Crystal & Case & Theory & Remark & Segregation energy from its most stable site in bulk Mo (negative if bound) (most stable site) [eV] \\
\hline
Ti-decorated Σ17 [001](530) symmetric tilt GB of bcc-Mo & solute coverage of 1.15 nm⁻² & PBEsol & the same calculation in r2SCAN missed its lab check; the solute's site lies off the boundary plane & 0.11 \\